Computed values

Formula, Symmetry, System, Theory, Result
Al₅GaFe₆, Cmmm, FM ordering, DFT-PBEsol, D(E) averaged from about 0.4 eV below to about 0.4 eV above EF 1.132 states/eV per atom; near-EF spin polarization -58.25 %; largest atomic spin magnetic moment 0.873 Bohr magnetons
MoW₅Ta, Fmm2, -, r2SCAN+SOC, D(E) averaged from about 0.2 eV below to about 0.2 eV above EF 0.381 states/eV per atom